First-principles data

Q: What does r2SCAN+rVV10 give for the reaction OH* + phenol → OPh* + H2O (surface group's replacement) on hydroxylated β-Ga2O3(010), with 5.8 terminal OH and 5.8 bridging OH per nm² (1.37 nm² cell)?
A: The ZPE(TS) − ZPE(adsorbed state) is -0.12 eV, the ZPE(TS) − ZPE(separated reactants) is -0.11 eV, the change in the pre-reaction adsorption energy on including ZPE is 0.01 eV and the zero-point vibrational contribution to the energy of reaction, from isolated reactants to isolated products is -0.11 eV.

Q: What does r2SCAN+rVV10 give for the reaction CH4(g) → CH3* + H* (dissociative adsorption; CH3 goes to the In rest atom and H to the In adatom) at an adatom and the nearest rest atom (bare In and bare In) on clean InN(0001)-(2×2) surface with In adatoms (cell cross-section 1.30 nm² parallel to the surface) (remark: its electronic state is in doubt; the surface has already gained unpaired spins)?
A: The ZPE(TS) − ZPE(adsorbed state) is -0.18 eV and the change in the pre-reaction adsorption energy on including ZPE is 0.03 eV.

Task: estimate the r2SCAN+rVV10 result for the reaction O-H* + Ta(NMe2)5 → O-Ta(NMe2)4* + HNMe2 (first ligand exchange) on a-SiO₂ slab with a surface OH concentration of 4.1 per nm² (calculated in a cell of 1.45 square nanometers) (remark: one patch of a glass that a learned potential made).
Answer: ZPE contribution to Ea (from the adsorbed state) -0.07 eV, ΔZPE (separated reactants → transition state) -0.09 eV, vibrational zero-point contribution to the adsorption energy ΔE_ads in the pre-reaction complex -0.02 eV and vibrational zero-point energy of the separated products relative to the separated reactants 0.00 eV

Q: What does r2SCAN+rVV10 give for the ligand transfer F* + SiHCl(CH3)2 → Cl* + SiHF(CH3)2, which hands Cl to a top Hf atom (originally bonded to 6 F) on amorphous form of HfOF₂ (simulation cell with a 1.39 nm² cross-section parallel to the surface) (remark: one site of one small amorphous model)?
A: The ΔE_ZPE for the barrier measured from the adsorbed state is 0.00 eV, the ΔZPE of the transition state relative to the separated reactants is 0.04 eV, the ZPE contribution to the adsorption energy of the unreacted adsorbed state is 0.04 eV and the difference in zero-point vibrational energy between the separated products and the separated reactants is 0.00 eV.

Q: What does r2SCAN+rVV10 give for the etch step (*Ge)(*Si)GeCl2 + H(g) → (*Si)GeHCl2 + *Ge• (H• breaking the Ge-Ge back bond; once the site has reacted with 1 Cl2) on Cl-terminated Si₀.₅Ge₀.₅(100)-(2×1) with one Cl per dimer atom (at a site with one Ge that starts bonded to Cl at 2.18, Cl at 2.27, Si at 2.44 and Ge at 2.52 Å, whose 2.52 Å bond breaks, 1.22 nm² cell) (remark: includes the strain of a crowded layer; one random arrangement of the alloy; other bonds change too; the saddle may be that of another motion)?
A: The zero-point correction to the activation barrier (from an intermediate) is 0.00 eV and the ΔZPE (separated reactants → TS) is 0.04 eV.

Q: What does r2SCAN+rVV10 give for the reaction AlCl3 → AlCl2* + Cl* (dissociative adsorption) on adsorbate-free anatase TiO₂(101) (calculated in a cell of 1.16 square nanometers)?
A: The ZPE contribution to Ea (from the adsorbed state) is 0.00 eV, the ΔZPE (separated reactants → transition state) is 0.03 eV, the vibrational zero-point contribution to the adsorption energy ΔE_ads in the pre-reaction complex is 0.03 eV and the ΔZPE of reaction from the separated reactants to the product is 0.04 eV.

Task: estimate the r2SCAN+rVV10 result for the etch step *PH2 + *PH → *P + PH3(g) (PH3 forming from PH2 and a neighbouring PH; once the site has reacted with 3 HCl) on bare InP(110) (1.47 nm² cell) (remark: the initial surface may have a lower form; the reference surface relaxed to a lower form; the saddle covers only a later part of the step).
Answer: vibrational zero-point correction to ΔE‡, relative to the first structure on the path -0.08 eV

Task: estimate the r2SCAN+rVV10 result for the reaction WCl5 → WCl4* + Cl* (dissociative adsorption) on bare α-Al2O3(0001) (1.37 nm² cell).
Answer: ZPE contribution to Ea (from the adsorbed state) -0.02 eV, ΔZPE (separated reactants → transition state) 0.02 eV and ΔZPE of reaction from the separated reactants to the product 0.02 eV

Task: estimate the r2SCAN+rVV10 result for the ligand transfer F* + Al(CH3)2(OCH3) → OCH3* + AlF(CH3)2, which hands OCH3 to a top Zr atom (originally bonded to 6 F) on β-ZrF₄(100) surface (simulation cell with a 1.54 nm² cross-section parallel to the surface).
Answer: ΔE_ZPE for the barrier measured from the adsorbed state -0.02 eV, ΔZPE of the transition state relative to the separated reactants 0.01 eV, ZPE contribution to the adsorption energy of the unreacted adsorbed state 0.03 eV and difference in zero-point vibrational energy between the separated products and the separated reactants 0.00 eV

Q: What does r2SCAN+rVV10 give for the ligand transfer F* + AlCl(CH3)2 → Cl* + AlF(CH3)2, which hands Cl to a top Zn atom (originally bonded to 5 F; already with 1 Cl in place of as many F) on ZnF2(110) (1.65 nm² cell) (remark: other bonds change too)?
A: The vibrational zero-point correction to ΔE‡, relative to the first structure on the path is 0.00 eV and the ΔZPE of the transition state relative to the separated reactants is 0.00 eV.

Task: estimate the r2SCAN+rVV10 result for the reaction N-H* + SiH3(NsBu2) → N-SiH3* + HNsBu2 (first ligand exchange; NsBu2 = di-sec-butylamido) on (0001) surface of β-Si₃N₄ covered with NH₂ (6.0 nm⁻²) and NH (6.0 nm⁻²) (calculated in a cell of 1.50 square nanometers).
Answer: ZPE contribution to Ea (from the adsorbed state) -0.10 eV, ΔZPE (separated reactants → transition state) -0.07 eV, vibrational zero-point contribution to the adsorption energy ΔE_ads in the pre-reaction complex 0.03 eV and vibrational zero-point energy of the separated products relative to the separated reactants 0.03 eV

Q: What does r2SCAN+rVV10 give for the etch step (*Ge)SiBr3 + HF(g) + H2O(g) → *GeH + H2O(g) + SiBr3F(g) (HF breaking the last Si-Ge back bond, with H2O as the proton's relay) on H/Ge(111) at a coverage of one H on every top-layer Ge atom (computational cell spanning 1.25 nm² in the surface plane) (remark: the saddle covers only a later part of the step)?
A: The zero-point vibrational energy (ZPVE) correction to the barrier height from the adsorbed state is -0.01 eV and the ΔZPE (separated reactants → TS) is 0.14 eV.

Q: What does r2SCAN+rVV10 give for the reaction O-H* + HfCp(NMe2)3 → O-Hf(C5H5)(NMe2)2* + HNMe2 (first ligand exchange) on hydroxylated hexagonal La2O3(0001), with 10.0 OH per nm² (1.20 nm² cell)?
A: The ZPE contribution to Ea (from the adsorbed state) is -0.11 eV, the ΔZPE (separated reactants → transition state) is -0.05 eV and the vibrational zero-point energy of the separated products relative to the separated reactants is 0.04 eV.

Q: What does r2SCAN+rVV10 give for the reaction O-SnI3* + H2O → O-SnI2(OH)* + HI (co-reactant's ligand exchange; following O-H* + SnI4 → O-SnI3* + HI; the grafted Sn is bonded to one O and one OH of the surface) on hydroxylated rutile SnO2(110), with 4.7 terminal OH and 4.7 bridging OH per nm² (1.29 nm² cell) (remark: sensitive to the slab's thickness; the saddle may be that of another motion)?
A: The ZPE contribution to Ea (from the adsorbed state) is -0.16 eV and the ΔZPE (separated reactants → transition state) is -0.06 eV.

Q: What does r2SCAN+rVV10 give for the etch step CH2F2(g) → CH2F (on 1 S) + F (on 1 Zn) (CH2F2 breaking its C-F bond) on zinc-blende-structure ZnS(110), clean (simulation cell with a 1.22 nm² cross-section parallel to the surface)?
A: The ΔE_ZPE for the barrier measured from the adsorbed state is -0.04 eV, the ΔZPE of the transition state relative to the separated reactants is -0.02 eV, the ZPE contribution to the adsorption energy of the unreacted adsorbed state is 0.03 eV and the ΔZPE of reaction (separated reactants → product) is -0.01 eV.

Q: What does r2SCAN+rVV10 give for the reaction C2H2(g) → C2H2* (addition to dangling bonds; one C atom bonds to the bare site) at a bare C atom on otherwise H-covered diamond(110) (a neighbouring C bears H, 1.07 nm² cell)?
A: The ZPE contribution to Ea (from the adsorbed state) is -0.01 eV, the ΔZPE (separated reactants → transition state) is 0.01 eV, the vibrational zero-point contribution to the adsorption energy ΔE_ads in the pre-reaction complex is 0.03 eV and the ΔZPE of reaction from the separated reactants to the product is 0.12 eV.